Within r2SCAN meta-GGA, tetragonal Ge4Hf3TiZr4 (No. 121) is found to have a lowest zone-center optical phonon frequency (negative if imaginary) of 71.06 cm-1.

Within SevenNet-0 (machine-learned potential), trigonal HgMg2SSe2 (No. 156) is found to have a lowest zone-center optical phonon frequency (negative if imaginary) of 28.53 cm-1.

Within PET-OMAD-S (machine-learned potential), orthorhombic CNNb4 (No. 65) (in the Hf4CN lattice) is found to have a lowest zone-center optical phonon frequency (negative if imaginary) of -245.7 cm-1.

Within r2SCAN meta-GGA, CrMo2Ir6Zn3 (Cmmm) is found to have a lowest zone-center optical phonon frequency (negative if imaginary) of 99.31 cm-1.